cooperite (PtS), uniaxially strained by +3% along [001], zero transverse strain by GFN1-xTB (tight binding) (remark: doubtful: it relaxed to a cell whose proportions differ from the given one's by over 8%) -> E(ε) − E(0) 12.41 meV atom⁻¹, tension-positive uniaxial stress 6.800 GPa
fluorite CdF$_2$ (#225), ε$_{biax}$ = +2.4% in the (001) plane, all other strains zero by r2SCAN -> E(ε) − E(0) 10.50 meV atom⁻¹, average in-plane normal stress (+ tensile, − compressive) 5.713 GPa
β-Sn (I41/amd), +3% biaxial strain in the (001) plane by SevenNet-0 (machine-learned potential) -> E(ε) − E(0) 9.795 meV atom⁻¹, average in-plane normal stress (+ tensile, − compressive) 1.710 GPa
CNNaO (#160), under biaxial strain of +2% in the (11$\bar{2}$0) plane by r2SCAN -> E(ε) − E(0) 2.491 meV atom⁻¹, average in-plane normal stress (+ tensile, − compressive) 1.538 GPa
CdCl2-type CdBr2 (R-3m), -1.2% biaxial strain in the (0001) plane by rev-vdW-DF2 -> E(ε) − E(0) 1.847 meV atom⁻¹, average in-plane normal stress (+ tensile, − compressive) -0.719 GPa
rock-salt CaO (Fm-3m), +1.5% uniaxial strain along [001] by PET-MAD-S 1.6+D3(BJ) (machine-learned potential) -> E(ε) − E(0) 1.873 meV atom⁻¹, tension-positive uniaxial stress 2.866 GPa
marcasite-type FeSe$_2$ (#58), -2% uniaxial deformation along [001] by PBEsol -> E(ε) − E(0) 4.506 meV atom⁻¹, tension-positive uniaxial stress -4.445 GPa
ZnO (zinc oxide) (#216), under biaxial strain of +0.75% in the (001) plane by PET-OMat-S (machine-learned potential) -> E(ε) − E(0) 0.498 meV atom⁻¹, average in-plane normal stress (+ tensile, − compressive) 0.818 GPa
delafossite AgInO2 (R-3m), +1.2% biaxial strain in the (0001) plane by PET-MAD-S 1.6 (machine-learned potential) -> E(ε) − E(0) 2.531 meV atom⁻¹, average in-plane normal stress (+ tensile, − compressive) 2.244 GPa
β-AlCo, -2% uniaxial deformation along [001] by SevenNet-l3i5 (machine-learned potential) -> E(ε) − E(0) 2.327 meV atom⁻¹, tension-positive uniaxial stress -3.253 GPa
fluorite CeO$_2$, uniaxially strained by +2% along [111], zero transverse strain by PBEsol -> E(ε) − E(0) 3.703 meV atom⁻¹, tension-positive uniaxial stress 4.992 GPa
rhombohedral Al$_4$C$_3$, under biaxial strain of -1% in the (0001) plane by PBE -> E(ε) − E(0) 3.167 meV atom⁻¹, average in-plane normal stress (+ tensile, − compressive) -4.399 GPa
zincblende AlP (#216), under biaxial strain of +1% in the (001) plane by MACE-MPA-0 (machine-learned potential) -> E(ε) − E(0) 1.462 meV atom⁻¹, average in-plane normal stress (+ tensile, − compressive) 1.127 GPa
Pt$_2$Si (platinum silicide) (#139), uniaxially strained by +2.25% along [100], zero transverse strain by CHGNet 0.3.0 (machine-learned potential) (remark: doubtful) -> E(ε) − E(0) 5.208 meV atom⁻¹, tension-positive uniaxial stress 4.543 GPa
InGaN$_2$ (indium gallium nitride) (#156), ε$_{biax}$ = -3% in the (0001) plane, all other strains zero by PBEsol -> E(ε) − E(0) 30.47 meV atom⁻¹, average in-plane normal stress (+ tensile, − compressive) -12.27 GPa
MgGeN2 (P3m1), +1.5% biaxial strain in the (0001) plane by SevenNet-l3i5 (machine-learned potential) -> E(ε) − E(0) 5.130 meV atom⁻¹, average in-plane normal stress (+ tensile, − compressive) 4.314 GPa
CdTe (cadmium telluride), under biaxial strain of +3% in the (001) plane by PBEsol -> E(ε) − E(0) 6.871 meV atom⁻¹, average in-plane normal stress (+ tensile, − compressive) 1.108 GPa
GaAs (gallium arsenide), +2.4% uniaxial deformation along [110] by PET-OMat-S (machine-learned potential) -> E(ε) − E(0) 3.963 meV atom⁻¹, tension-positive uniaxial stress 2.203 GPa
BN (#42), under biaxial strain of -0.5% in the (010) plane by vdW-DF-cx -> E(ε) − E(0) 1.581 meV atom⁻¹, average in-plane normal stress (+ tensile, − compressive) -5.910 GPa
GaAlP2 (P-4m2), -1% biaxial strain in the (001) plane by GFN1-xTB (tight binding) -> E(ε) − E(0) 1.450 meV atom⁻¹, average in-plane normal stress (+ tensile, − compressive) -1.079 GPa
CuAu-ordered GaAlAs2 (P-4m2), +2.4% biaxial strain in the (110) plane, other dimensions held by PBEsol -> E(ε) − E(0) 12.46 meV atom⁻¹, average in-plane normal stress (+ tensile, − compressive) 3.478 GPa
2H-CSi, under biaxial strain of -1.5% in the (10$\bar{1}$0) plane by PET-OMat-S+D3(BJ) (machine-learned potential) -> E(ε) − E(0) 8.131 meV atom⁻¹, average in-plane normal stress (+ tensile, − compressive) -8.649 GPa
SnSi3 (P3m1), -2.4% biaxial strain in the (0001) plane by PET-OMat-S (machine-learned potential) -> E(ε) − E(0) 13.61 meV atom⁻¹, average in-plane normal stress (+ tensile, − compressive) -3.942 GPa
ZnSe (zinc selenide), under biaxial strain of +3% in the (110) plane by LDA -> E(ε) − E(0) 14.61 meV atom⁻¹, average in-plane normal stress (+ tensile, − compressive) 3.473 GPa